Calculated properties

compound; space group; functional; cell volume per atom [Å3/atom]
Fe2LaGe2; I4/mmm, no. 139; HSEsol; 16.5